DFT results

Mg2NbPd3 (P4/mmm) by DFT (PBEsol) (remark: without LO-TO splitting) → highest-frequency Γ mode without LO–TO splitting 293 cm^-1
K2MgH3F (Immm) by DFT (PBEsol) → CBM effective mass 0.52 m0